Simulation summary

Within WC, CaAgTe2 [P4/mmm, tetragonal] is found to have a formation energy of -0.70 eV/atom.